Simulation summary

Within r2SCAN+SOC, C20H16 (P-1) is found to have a valence spin splitting of 0.00 meV, a valence spin splitting coefficient α of 0.00 eV Å, a conduction spin splitting of 0.00 meV and a conduction spin splitting coefficient α of 0.00 eV Å. Pd8CuGe2 (Immm) was studied in r²SCAN, where its reflectance (450 nm) equals 56 %, its reflectance (550 nm) equals 60 %, its reflectance (633 nm) equals 63 % and its reflectance (650 nm) equals 64 %. NiTeSe3 (C2/m) was studied in r²SCAN, where its mean Bader basin volume (Ni) equals 12.7 Å³, its mean Bader basin volume (Te) equals 27.7 Å³ and its mean Bader basin volume (Se) equals 26.6 Å³. BaTa6O16 (Amm2) was studied in r²SCAN, where its density equals 8.14 g/cm³. Within r2SCAN+rVV10, K3Ce3HgSe8 (C2/m) is found to have a calculated whole band gap of the insulating spin of 0.64 eV. Sc8P3Te3S (R-3m) was studied in r²SCAN, where its colour CIELAB (L*) equals 64, its colour CIELAB (a*) equals 1, its colour CIELAB (b*) equals 1 and its colour CIELAB (C*) equals 1. Na2NpPuN4 (P2/m) was studied in r²SCAN, where its volume equals 14.7 Å³ per atom. Sr2RhIrSn4 (Amm2) was studied in r²SCAN, where its resistivity times mean free path along worst axis equals 25.8 ×10⁻¹⁶ Ω m². BaMgZnAl2 (Imm2) was studied in r²SCAN, where its colour CIELAB (L*) equals 80, its colour CIELAB (a*) equals 1, its colour CIELAB (b*) equals 3 and its colour CIELAB (C*) equals 3. MgPd4In3 (I4/mmm) was studied in r²SCAN, where its states at the Fermi level per eV per atom of its element (Pd 4d) equals 0.20, its states at the Fermi level per eV per atom of its element (In 5s) equals 0.073 and its states at the Fermi level per eV per atom of its element (In 5p) equals 0.36. Within r2SCAN+U+rVV10, K3Ag2MnCl9 (P-3m1) is found to have an electrons per atom (filled shells, Cl 3p) of 5.6 and a band centre from the Fermi level (filled shells, Cl 3p) of -2.63 eV. Rb2PbF4 (Pbam) was studied in r2SCAN shifted to the HSE06 gap, where its onset of direct absorption at 1 per μm equals 5.67 eV, its calculated onset above band gap equals 0.70 eV, its onset of direct absorption at 10 per μm equals 5.85 eV, its direct absorption at 589 nm equals 0.00 per μm and its efficiency of an ideal solar cell 0.5 μm thick by direct absorption equals 0.0 %. CsBiCr2O8 (P-3) was studied in r²SCAN, where its quadrupole coupling size (Bi) equals 44.1 MHz, its highest NQR line (Bi) equals 7.35 MHz, its field gradient Vzz (Cr) equals -0.52 ×10²¹ V/m², its field gradient's asymmetry (Cr) equals 0.00, its quadrupole coupling size (Cr) equals 1.89 MHz and its highest NQR line (Cr) equals 0.946 MHz. Ho4N2S3 (C2/m) was studied in r²SCAN, where its formation energy equals -2.27 eV per atom. Within r²SCAN, Lu2GeO5 (P21/c) is found to have a shear modulus of 59.3 GPa, a Young's modulus of 155 GPa, a Poisson ratio of 0.31, a density of 8.14 g/cm³, a hydrostatic bulk modulus of 127 GPa and a universal anisotropy index of 1.3. Within r2SCAN+rVV10, C6H8MnN8O4 (Pnnm) is found to have an energy above hull of 259 meV/atom, a cohesive energy of 4.71 eV/atom and a density of 1.83 g/cm³.